Task: estimate the r2SCAN+rVV10 result for cubic K₂AgBiCl₆(311) surface (Fm-3m).
Answer: surface energy 0.2 J/m²

Q: What does DFT (r2SCAN) give for rhombohedral LiPbI₃(0001) surface (R-3)?
A: The surface energy is 0.0 J/m².

Q: What does DFT (r2SCAN) give for tetragonal Y₃GaTe₂ (I4/mmm)?
A: The magnetic moment is 0.0 μB per atom.

Q: What does G₀W₀@r2SCAN give for trigonal CaMg₂As₂ (P-3m1) (start: r²SCAN)?
A: The least direct gap by G0W0 from r2SCAN is 3.13 eV and the excess of the least direct gap over the band gap by G0W0 from r2SCAN is 0.74 eV.

Task: estimate the the study of a defect in HSE06 (with r2SCAN+rVV10's lattice and size correction) result for P on S's site in GaSBr7 (Pc).
Answer: defect's donor level by HSE06, below the conduction-band bottom 1.73 eV, defect's acceptor level by HSE06, above the valence-band top 1.57 eV and defect's deepest level by HSE06, from the nearer band edge 1.57 eV

Q: What does DFT (r2SCAN) give for rhombohedral In₈(BF₆)(AsF₆)₇ (R-3)?
A: The density is 4.24 g/cm³, the energy above competing phases is 374 meV/atom, the cohesive energy is 3.55 eV/atom and the states at Fermi level is 0.20 per eV per atom.

Q: What does hybrid DFT (HSE06) give for Cd2Ge2AsP3 (C2)?
A: The computed band gap is 1.4 eV.

Task: estimate the r2SCAN+U result for tetragonal Mg₃₀CoVO₃₂ (P4/mmm).
Answer: energy of a vacancy of O in a face 6.31 eV